Computed values

[r2SCAN meta-GGA] Ag4Ge2Sc3 (P31m, #157), neutral Ag self-interstitial (Ag_i), 27 atoms per supercell: maximum host-atom displacement = 1.060 Å